Calculated properties

r2SCAN meta-GGA run on Al-terminated L12 Al3Sc(210) with a flat, clean surface, minimal surface repeat unit (remark: not checked against measurements) finished: fraction of electrons reflected into a different band = 0.25
LAK ΔSCF on r2SCAN geometries run on amorphous In-Zn mixed oxide with a molar In-to-Zn ratio of 1:5, In atom (with a share of the trapped electrons; neighbours O at 2.19, 2.22, 2.26 and 2.26 Å; nearest metal Zn at 2.78 Å; 1.53 Å from the defect) at an O vacancy (charge 0; the missing O was bonded to 3 In and 2 Zn; nearest metals In at 1.5 Å, Zn at 2.2 Å, Zn at 2.3 Å, In at 2.6 Å and In at 2.6 Å) (remark: not checked against measurements; a learned potential made the glass) finished: In 3d core-level binding energy shift relative to the In average in the defect-free film = -0.47 eV
r2SCAN+rVV10 run on a-Al₂O₃ (7.2 OH/nm²), reaction O-H* + HfCl4 → O-HfCl3* + HCl at a full inhibitor layer of aniline (bound by aniline + OH* → C6H6N* + H2O; 4.5 per nm²), less one molecule per cell,, simulation cell cross-section 1.11 nm² (remark: not checked against measurements; one patch of a glass that a learned potential made; the slab has a lower form) finished: reaction energy to the fully separated products, referenced to the separated reactants = -0.68 eV
optB88-vdW//r2SCAN+rVV10 run on a-HfO₂ (6.7 OH/nm²), reaction O-[C4H12NSi]* + HfCp(NMe2)3 → O-Hf(C5H5)(NMe2)2* + [C4H12NSi]NMe2 (HfCp(NMe2)3 = (cyclopentadienyl)tris(dimethylamido)hafnium) at a full inhibitor layer of bis(dimethylamino)dimethylsilane (bound by SiMe2(NMe2)2 + H* → SiC4H12N* + C2H7N; 1.7 per nm²), less one molecule per cell,, simulation cell cross-section 1.19 nm² (remark: not checked against measurements; from a constrained structure, not a true saddle; one patch of a glass that a learned potential made) finished: TS energy relative to separated reactants = 0.44 eV, reaction barrier from the adsorbed state = 2.16 eV
ωB97M-V//ωB97X-D3(BJ) run on gaseous Sn(nBu)Cl3, name: butyltrichlorotin (remark: not checked against measurements) finished: vertical ionization energy = 10.60 eV, first adiabatic ionization energy = 9.75 eV, E(neutral) − E(anion) with both at the neutral equilibrium geometry = 0.16 eV, EA_adiab = 1.72 eV, VDE (anion) = 3.23 eV
r2SCAN+rVV10//rev-vdW-DF2 run on decomposition of *AlH(CH₃)₂ to *AlH(CH₃) and *CH₃ over Al-terminated θ-CuAl₂(001) already covered by 21.9 Cu adatoms per nm², cell cross-section 1.46 nm^2 (remark: the same calculation in rev-vdW-DF2 missed its lab check on clean surfaces' barriers; the surface itself rearranges; a bond is so stretched that an adsorbate may be little more than its pieces; the layer rearranges into a lower form than its reference; an adsorbed state may be short-lived; the layer has a lower arrangement that the search missed; counts from the reactant's rearranged layer; the top may be too high, as its layer is in a higher form than the reactant's; the layer is metastable) finished: transition-state energy relative to the separately adsorbed products = 0.25 eV
HSE06 on r2SCAN geometries run on amorphous In-Ga mixed oxide with a molar In-to-Ga ratio of 1:2, Ga atom (bonded to 4 O; 3.74 Å from the defect) at an O vacancy (charge +2; the missing O was bonded to 4 In; nearest metals In at 2.0 Å, In at 2.2 Å, In at 2.5 Å, Ga at 3.2 Å and In at 3.5 Å) (remark: such values missed their lab check; a learned potential made the glass; includes a lasting rearrangement of the glass) finished: ⁷¹Ga quadrupolar coupling constant C_Q = 17.7 MHz
DFT (PBEsol) run on Co in P6₃/mmc, #194, P = 4 GPa, hydrostatic and constant finished: length of lattice vector a = 2.445 Å, cell length c = 3.948 Å
HSE06 hybrid DFT run on O vacancy with added S near the amorphous Al₂O₃/amorphous InGaZn₄O₇ interface, 0.2 Å from interface 1 on the amorphous Al₂O₃ side (remark: one site in one model) finished: net magnetic moment (spin only) in charge state +2 = 0.00 μB, shortest bond length of the S atom, to O, charge state +2 = 1.665 Å, IAO-based partial atomic charge on S at total charge +2 = 0.14 e
LAK on r2SCAN geometries run on amorphous Ga-Zn mixed oxide with a molar Ga-to-Zn ratio of 5:1, Zn atom (bonded to 5 O at 1.90 to 2.29 Å), sample 2, generated by quenching, no defect introduced (remark: such values missed their lab check; a learned potential made the glass) finished: ⁶⁷Zn NQCC (C_Q) = -24.2 MHz
B2GP-PLYP-D3(BJ)//ωB97X-D3(BJ) run on reaction BCl(NH₂)(g) + e⁻ → BCl(g) + NH₂⁺(g) + 2e⁻ (remark: not checked against measurements) finished: thermochemical reaction threshold ΔE(0 K) = 15.22 eV
RPBE on r2SCAN+rVV10 geometries run on one Pt atom on free-standing monolayer 1H-MoS2 with a 21.8° tilt boundary of pentagons and heptagons, with S-S bonds (remark: not checked against measurements; leaving the opening costs more) finished: cross-layer diffusion barrier starting at the landing site = 1.06 eV, trans-sheet penetration energy barrier measured from the deepest adsorption or binding site = 1.52 eV
r2SCAN+rVV10 run on Al-substituted rutile TiO₂ with interstitial hydrogen (8-f.u. supercell, 1 Al_Ti, 1 H_i), lowest-energy config. found, (110) film strained to match IrO₂, s.g. P1, ideal rutile axes a ≤ b (remark: not checked against measurements) finished: length of lattice vector a = 4.439 Å, lattice parameter b = 4.517 Å, unit-cell dimension c = 3.161 Å, volume per f.u. = 31.68 Å³, max. cell-angle deviation from 90° = 0.9 °
DD-RSH-CAM run on 2H-MoS₂ in P6₃/mmc, #194, Cr_Mo finished: nearest-neighbour Cr–S distance, charge state 0 = 2.35 Å, displacement of Cr from the lattice site in charge state 0 = 0.01 Å, nearest-neighbour Cr–S distance, charge state -1 = 2.35 Å, displacement of Cr from the lattice site in charge state -1 = 0.11 Å
HSE06 hybrid DFT run on H_i in a-In-Ga-Zn-O (In:Ga:Zn = 2:2:1) (remark: a learned potential made the glass; not checked against measurements) finished: site-to-site standard deviation of the minimum single-hop proton migration barrier to another O, q = +1 = 0.20 eV
CCSD(T)//ωB97X-D3(BJ) run on gas-phase dissociative ionization e⁻ + AsMe2(SMe) → AsMe(SMe)⁺ + CH3 + 2 e⁻ (remark: not checked against measurements) finished: thermochemical reaction threshold ΔE(0 K) = 9.69 eV